According to HSE06+D3, BONH$_2$ (P2$_1$/m) has a magnetic moment per atom of 0.00 μB per atom.

According to DFT-HSE06, Cu12Ti5O16 (I23) has a magnetic moment per atom of 0.00 μB per atom.

According to DFT-r2SCAN, Zn2Sb3As (P21/c) has a magnetic moment per atom of 0.00 μB per atom.

At the DFT-HSE06 level, CdSbP (P4$_1$) shows a magnetic moment per atom of 0.00 μB per atom.

At the r²SCAN+rVV10 level, TlBi$_3$ (Im-3m) shows a magnetic moment per atom of 0.00 μB per atom.

At the DFT-r2SCAN level, InGaTe$_2$ (P6$_3$mc) shows a magnetic moment per atom of 0.00 μB per atom.

According to DFT-HSE06, InSBr (indium sulfide bromide) (P2$_1$/c) has a magnetic moment per atom of 0.00 μB per atom.

At the DFT-r2SCAN level, Fe8Os5Ir3Al31 (Pmm2) shows a magnetic moment per atom of 0.00 μB per atom.

According to DFT-HSE06, CaTa$_2$O$_4$ (Pbcn) has a magnetic moment per atom of 0.00 μB per atom.

At the r²SCAN+rVV10 level, Na$_2$BeSe$_2$ (Ibam) shows a magnetic moment per atom of 0.00 μB per atom.

At the HSE06+D3 level, (SF$_3$)(BF$_4$) (trifluorosulfonium tetrafluoroborate) (P2$_1$/m) shows a magnetic moment per atom of 0.00 μB per atom.

At the DFT-PBEsol level, PdBe$_2$ (Fd-3m) shows a magnetic moment per atom of 0.00 μB per atom.

At the r²SCAN+rVV10 level, NaGaTe2 (P3m1) shows a magnetic moment per atom of 0.00 μB per atom.

According to DFT-r2SCAN, Cs$_6$TlGaSb$_4$ (Cm) has a magnetic moment per atom of 0.00 μB per atom.

At the DFT-PBEsol level, VW$_3$ (Fm-3m) shows a magnetic moment per atom of 0.00 μB per atom.

At the DFT-PBEsol level, Ca2Y6SbSe7 (Fm-3m) shows a magnetic moment per atom of 0.00 μB per atom.

At the DFT-HSE06 level, K2BC3F (Pmm2) shows a magnetic moment per atom of 0.00 μB per atom.

According to DFT-r2SCAN, RuO2 (Pa-3) has a magnetic moment per atom of 0.00 μB per atom.

At the r²SCAN+rVV10 level, TlBi (P2$_1$/m) shows a magnetic moment per atom of 0.00 μB per atom.

According to DFT-r2SCAN, Tl$_2$Ba$_2$Mg$_{11}$Sb$_2$F$_{34}$ (P-1) has a magnetic moment per atom of 0.00 μB per atom.

According to DFT-r2SCAN, CaY$_6$SbS$_7$ (F-43m) has a magnetic moment per atom of 0.00 μB per atom.

According to DFT-r2SCAN, Rb$_2$PbZnS$_4$ (I-42m) has a magnetic moment per atom of 0.00 μB per atom.

At the DFT-r2SCAN level, Sc$_3$AlB (Pm-3m) shows a magnetic moment per atom of 0.00 μB per atom.

According to r²SCAN+rVV10, Cd2GaAsS2 (Pmn2_1) has a magnetic moment per atom of 0.00 μB per atom.